We ran G0W0 from HSE06 with spin-orbit coupling on ordered MgTe0.5S0.5 (I-42d) and found that its signed inversion gap at the G0W0 level (negative when bands are inverted) is 4.26 eV and its G₀W₀ margin of the topological class is 4.26 eV.

We ran G0W0 from HSE06 with spin-orbit coupling on AgSbTe (C2/m) and found that its signed inversion gap at the G0W0 level (negative when bands are inverted) is 0.17 eV and its G₀W₀ margin of the topological class is 0.17 eV.

When Y2SiTe (R-3m) is calculated with G0W0 from HSE06 with spin-orbit coupling, the signed inversion gap at the G0W0 level (negative when bands are inverted) is 0.22 eV and the G₀W₀ margin of the topological class is 0.22 eV.

When Sb4Te3 (R-3m) (start: HSE06) is calculated with G0W0 from HSE06 with spin-orbit coupling, the signed inversion gap at the G0W0 level (negative when bands are inverted) is -0.99 eV.